Simulation summary

Formula  Symmetry  Theory  Result
Co$_{9}$Mg$_{2}$Sc  R-3m  r2SCAN meta-GGA  mean atoms-in-molecules (AIM) basin volume for Sc 10.9 Å^3; mean atoms-in-molecules (AIM) basin volume for Mg 5.6 Å^3; mean atoms-in-molecules (AIM) basin volume for Co 15.0 Å^3
C$_{6}$H$_{8}$Br$_{2}$Cl$_{4}$N$_{4}$Pd  C2/c  r2SCAN+rVV10  mean atoms-in-molecules (AIM) basin volume for Pd 22.2 Å^3; mean atoms-in-molecules (AIM) basin volume for C 9.4 Å^3; mean atoms-in-molecules (AIM) basin volume for N 13.9 Å^3; mean atoms-in-molecules (AIM) basin volume for H 4.0 Å^3; mean atoms-in-molecules (AIM) basin volume for Br 35.8 Å^3; mean atoms-in-molecules (AIM) basin volume for Cl 31.1 Å^3
Ga$_{5}$RhZr$_{3}$  P-62m  r2SCAN meta-GGA  mean atoms-in-molecules (AIM) basin volume for Zr 15.2 Å^3; mean atoms-in-molecules (AIM) basin volume for Rh 20.0 Å^3; mean atoms-in-molecules (AIM) basin volume for Ga 17.8 Å^3
AuPt$_{5}$Ca$_{6}$  Immm  r2SCAN meta-GGA  mean atoms-in-molecules (AIM) basin volume for Ca 12.7 Å^3; mean atoms-in-molecules (AIM) basin volume for Pt 30.0 Å^3; mean atoms-in-molecules (AIM) basin volume for Au 29.0 Å^3
GaCo$_{3}$La$_{3}$  Cmcm  r2SCAN meta-GGA  mean atoms-in-molecules (AIM) basin volume for La 24.6 Å^3; mean atoms-in-molecules (AIM) basin volume for Co 19.2 Å^3; mean atoms-in-molecules (AIM) basin volume for Ga 21.6 Å^3
IrCa$_{2}$BaO$_{5}$  Immm  r2SCAN meta-GGA  mean atoms-in-molecules (AIM) basin volume for Ba 23.0 Å^3; mean atoms-in-molecules (AIM) basin volume for Ca 11.8 Å^3; mean atoms-in-molecules (AIM) basin volume for Ir 11.6 Å^3; mean atoms-in-molecules (AIM) basin volume for O 13.4 Å^3
InMn$_{2}$AgSe$_{4}$  I-42m  r2SCAN+rVV10  mean atoms-in-molecules (AIM) basin volume for Ag 23.4 Å^3; mean atoms-in-molecules (AIM) basin volume for Mn 15.3 Å^3; mean atoms-in-molecules (AIM) basin volume for In 20.7 Å^3; mean atoms-in-molecules (AIM) basin volume for Se 33.2 Å^3
Re$_{3}$P$_{4}$  C2/m  r2SCAN meta-GGA  mean atoms-in-molecules (AIM) basin volume for Re 14.3 Å^3; mean atoms-in-molecules (AIM) basin volume for P 14.8 Å^3
HfMn4Ge6  Fmm2  r2SCAN meta-GGA  mean atoms-in-molecules (AIM) basin volume for Hf 15.8 Å^3; mean atoms-in-molecules (AIM) basin volume for Mn 11.9 Å^3; mean atoms-in-molecules (AIM) basin volume for Ge 18.5 Å^3
HgMg$_{2}$Se$_{3}$  Cc  r2SCAN+rVV10  mean atoms-in-molecules (AIM) basin volume for Mg 6.8 Å^3; mean atoms-in-molecules (AIM) basin volume for Hg 26.9 Å^3; mean atoms-in-molecules (AIM) basin volume for Se 40.4 Å^3
NbRh6Zn5  Cmmm  r2SCAN meta-GGA  mean atoms-in-molecules (AIM) basin volume for Nb 11.8 Å^3; mean atoms-in-molecules (AIM) basin volume for Rh 16.5 Å^3; mean atoms-in-molecules (AIM) basin volume for Zn 10.7 Å^3
PtZnTeO$_{6}$  P-31c  r2SCAN meta-GGA  mean atoms-in-molecules (AIM) basin volume for Zn 9.3 Å^3; mean atoms-in-molecules (AIM) basin volume for Pt 12.3 Å^3; mean atoms-in-molecules (AIM) basin volume for Te 8.7 Å^3; mean atoms-in-molecules (AIM) basin volume for O 11.9 Å^3